| crystal | symmetry | theory | G_Hill [GPa] | polycrystalline Young's modulus (Hill) [GPa] | frequency of the highest optical mode at Γ in the computed cell [cm-1] | ν_H | longitudinal sound velocity v_l (polycrystalline) [km/s] | polycrystalline shear wave velocity [km/s] |
|---|---|---|---|---|---|---|---|---|
| ZrFeOs2B2 | Cmmm | MACE-MPA-0 (machine-learned potential) | 115.6 | 297.0 | 695.2 | 0.285 | 5.551 | 3.044 |